[HSE12] V3GaC in Cmcm, (110) surface, 11.3 Å film (remark: doubtful: it includes the strain energy of another functional's geometry): surface energy per unit area = 3.01 J/m^2
[r2SCAN] CaZn2Sn2 in I4/mmm, (100)-oriented surface, 4.5 Å film: surface energy per unit area = 0.53 J/m^2
[HSE06] Ta5W3 in P4/mmm, (110)-oriented surface, 6.8 Å film (remark: doubtful: it includes the strain energy of another functional's geometry): surface energy per unit area = 3.06 J/m^2
[r2SCAN+SOC] Ta2Nb2CN3 in P-3m1, (11-20)-oriented surface, 7.7 Å film (remark: doubtful: it includes the strain energy of another functional's geometry): surface energy per unit area = 2.53 J/m^2
[HSE06] BaIn4Ge2 in P42/mnm, (001)-oriented surface, 11.2 Å film (remark: doubtful: it includes the strain energy of another functional's geometry): surface energy per unit area = 0.41 J/m^2
[WC] ZrNb2N in P4/nmm, (100)-oriented surface, 9.8 Å film (remark: doubtful: it includes the strain energy of another functional's geometry): surface energy per unit area = 2.52 J/m^2
[PBEsol] CoNi2Cu in R-3m, (11-20)-oriented surface, 6.2 Å film: surface energy per unit area = 2.55 J/m^2
[PET-OMAD-S (machine-learned potential)] Zr2Ta2Rh in I4/mmm, (101)-oriented surface, 9.7 Å film: surface energy per unit area = 2.19 J/m^2
[HSE06] MgNiSi in P4/nmm, (100)-oriented surface, 5.8 Å film (remark: doubtful: it includes the strain energy of another functional's geometry): surface energy per unit area = 1.29 J/m^2
[HISS] Rh3Pd in P4/mmm, (110)-oriented surface, 3.8 Å film (remark: doubtful: it includes the strain energy of another functional's geometry): surface energy per unit area = 2.35 J/m^2
[PBEsol+D3] CsAlSe2 in C2/c, (100)-oriented surface, 10.6 Å film (remark: doubtful: it includes the strain energy of another functional's geometry): surface energy per unit area = 0.33 J/m^2
[HSE06] InGaBi2 in I-42d, (110)-oriented surface, 6.9 Å film (remark: doubtful: it includes the strain energy of another functional's geometry): surface energy per unit area = 0.34 J/m^2
[MACE-MPA-0 (machine-learned potential)] Mg2NiO3 in P-3m1, (11-20)-oriented surface, 6.0 Å film: surface energy per unit area = 1.96 J/m^2
[PBEsol] SrY3In2 in Pmc21, (110)-oriented surface, 4.7 Å film: surface energy per unit area = 1.12 J/m^2
[PBEsol] RhAl3 in P63/mmc, (11-20)-oriented surface, 10.6 Å film: surface energy per unit area = 1.35 J/m^2
[PBEsol] Sr2Cu2CoO2Se2 in I4/mmm, (100)-oriented surface, 3.9 Å film: surface energy per unit area = 0.76 J/m^2